{"compound": "Mo(110) with adsorbed CF₂O", "method": "optB88-vdW//rev-vdW-DF2", "remark": "the same calculation in rev-vdW-DF2 missed its lab check on binding energies; some starts fell apart, so it may be short-lived", "Gibbs adsorption energy within the harmonic approximation at 200 °C and 10 Pa [eV]": -0.27, "Gibbs adsorption energy within the harmonic approximation at 300 °C and 10 Pa [eV]": -0.01, "Gibbs adsorption energy within the harmonic approximation at 400 °C and 10 Pa [eV]": 0.24}
{"compound": "Ta", "space_group": "Im-3m", "system": "under a constant hydrostatic pressure of 8 GPa, in shear on (112) along [-1-11], other stresses relaxed, stress and strain counted from the hydrostatic state", "method": "r²SCAN", "remark": "past the first instability in r2SCAN", "frequency of the softest non-translational phonon mode in a small supercell under 17.5% shear strain (negative values denote imaginary modes) [THz]": -0.77}
{"compound": "the reaction AlH2(hfac)* → AlH(hfac)* + H* on Al-terminated θ-CuAl2(001)", "system": "hfac: hexafluoroacetylacetonate", "method": "rev-vdW-DF2", "remark": "this method missed its lab check", "activation barrier relative to the adsorbed reactant [eV]": 0.54, "transition-state energy referenced to the vapor-phase reactant [eV]": -2.18}
{"compound": "gaseous Ir(NH2)2", "system": "name: diamidoiridium", "method": "ωB97M-V//ωB97X-D3(BJ)", "remark": "a ground state's spin is unsure", "energy change on structural relaxation of the cation after vertical ionization [eV]": -0.31}
{"compound": "am-SiO₂ with a surface OH concentration of 4.1 per nm²", "system": "C atom (in a molecule with no bond to the surface; bonded to H and 2 C) of intact adsorbed hexafluoroacetylacetone (enol), coverage 0.69 per nm²", "method": "PBEsol ΔSCF on r²SCAN+rVV10 geometries", "remark": "not checked against measurements; one small patch, and a learned potential made the glass; the surface is metastable, as it has a lower form", "ΔE_B(C 1s) relative to C bound to H and 2 C in gaseous H(hfac) [eV]": -0.69}
{"compound": "hydrogen-terminated silicon (100)-(2×1) with one hydrogen atom at each end of every dimer", "system": "loss peak (mostly the Si-H stretch of SiH bonded to three Si) in the infrared difference spectrum (after less before, reacting groups only, field normal to the surface, 20 cm-1 line width) of the step Si-H* + MoO2Cl2 → Si-MoO2Cl* + HCl, 1.2 nm² cell", "method": "r²SCAN+rVV10", "remark": "the product may have lower forms", "harmonic frequency ω [cm-1]": 2157}
{"compound": "hydrogenated amorphous silicon nitride (SiN:H) with 20% H (modelled as Si44N62H26)", "system": "one HF molecule", "method": "r²SCAN on r²SCAN+rVV10 geometries", "remark": "not checked against measurements; the glass is a bond-switching model; for the intact gas, which may also react with the glass; may be too low, as a cell with no path isn't counted; in some cells one of the path's saddles is unconfirmed, so the barrier may be too low", "activation energy for permeation, from the gas phase to the top of the easiest path through the glass (median of 3 cells) [eV]": 0.35, "median E_a for diffusion (highest transition state on the easiest route through the glass vs. the most stable site, n = 3 cells) [eV]": 0.97}
{"compound": "gas-phase protolysis MoO2Br2 + (CH3)2NNH2 → MoO2(CH3N(CH3)NH)Br + HBr", "method": "transition-state theory with Eckart tunneling on r²SCAN-D4//ωB97X-D3(BJ)", "remark": "the same calculation in ωB97M-V missed its lab check on rates", "log10 of the bimolecular rate constant in cm³/(molecule·s) at 100 °C (high-pressure limit)": -16.5, "log10 of the bimolecular rate constant in cm³/(molecule·s) at 200 °C (high-pressure limit)": -16.4, "log10 of the bimolecular rate constant in cm³/(molecule·s) at 300 °C (high-pressure limit)": -16.3, "log10 of the bimolecular rate constant in cm³/(molecule·s) at 400 °C (high-pressure limit)": -16.2}
{"compound": "As(NMe2)3 adsorbed on hydroxylated α-Al2O3(0001), with 15.3 bridging OH per nm²", "system": "coverage 0.73 per nm², intact", "method": "r²SCAN+rVV10", "min. d(H···N), H-bond with surface O-H as the donor [Å]": 2.21, "largest change in As-N bond length on adsorption [Å]": 0.018, "largest change in C-N bond length on adsorption [Å]": 0.011}
{"compound": "InGaZnO4", "space_group": "P2/m", "system": "Al on Zn's site next to Li on Zn's site, with its cations ordered, in its lowest form at each charge", "method": "DD-r²SCAN", "remark": "the supercell may bias an open shell's anisotropy; not checked against measurements", "lowest of the three principal elastic dipole components, charge +1, Fermi level pinned to the VBM (positive = lattice dilation) [eV]": -9.6, "intermediate principal value of the elastic dipole tensor (positive = expansive) for charge state +1, Fermi level at the VBM [eV]": -7.3, "maximum principal elastic dipole, charge +1, E_F − E_VBM = 0 (positive for expansion) [eV]": 0.2}
{"compound": "Pt7Cu", "space_group": "Fm-3m", "method": "GGA-PBEsol", "remark": "not checked against measurements", "Drude plasma frequency squared, (ħω_p,D)² [eV²]": 54.8}
{"compound": "Ga₂O₃ with an amorphous structure", "system": "O atom (of a hydroxyl; neighbours Ga at 1.97 Å (which has 5 O), Ga at 2.14 Å (5 O), Ga at 2.16 Å (4 O); H at 1.001 Å; 1.0 Å from the defect) at interstitial H (charge -1; as a hydroxyl; nearest metals Ga at 2.6 Å, Ga at 2.6 Å, Ga at 2.8 Å, Ga at 2.8 Å and Ga at 2.9 Å)", "method": "LAK on r²SCAN geometries", "remark": "such values missed their lab check; a learned potential made the glass; metals trap two of the electrons, and in HSE06 such forms are almost never as stable as charge +1; the sign means little, as η is near 1", "¹⁷O C_Q [MHz]": -3.99, "quadrupole asymmetry parameter η": 0.88}